compound  theory  result
fully strained (unrelaxed in-plane) epitaxial Ru layer on Au(100)  r2SCAN+rVV10  biaxial misfit strain relative to bcc (100) at equal atomic volume (tensile positive) -3.1 %
fully strained (unrelaxed in-plane) epitaxial Mg layer on Zr(0001)  r2SCAN+rVV10  lattice misfit of the film to the substrate, relative to the film's own hcp (0001) (positive = film under tensile strain) 1.8 %
pseudomorphic Al on Ir(110)  r2SCAN+rVV10  film strain from lattice mismatch, own FCC (110) reference (+ = tensile, − = compressive) -3.9 %
fully strained (unrelaxed in-plane) epitaxial Rh layer on Pt(100)  r2SCAN+rVV10  film strain from lattice mismatch, own FCC (100) reference (+ = tensile, − = compressive) 3.6 %
pseudomorphic Os on TiN(111), with a full layer of O in the places of the next N  r2SCAN+rVV10  lattice misfit of the film to the substrate, relative to the film's own hcp (0001) (positive = film under tensile strain) 9.4 %
pseudomorphic Hf on bare TiC(100)  r2SCAN+rVV10  biaxial strain ε vs. fcc (100) at equal volume per atom (tensile > 0) -3.0 %
pseudomorphic V overlayer on fcc Co(110)  r2SCAN+rVV10  biaxial strain ε vs. fcc (110) at equal volume per atom (tensile > 0) -6.5 %
pseudomorphic Cu on Pd(111)  r2SCAN+rVV10  film strain from lattice mismatch, own FCC (111) reference (+ = tensile, − = compressive) 9.3 %